First-principles data

When a 2D sheet of monoclinic SnGeS2Se2 (Pm) (2-layer-thick film) is calculated with HSE06@PBE, the theoretical minimum vertical band gap is 0.955 eV. When the (11-20) face of trigonal Ga2AlP3 (P3m1) (slab thickness = 5.7 Å) is calculated with WC, the theoretical minimum vertical band gap is 0.516 eV.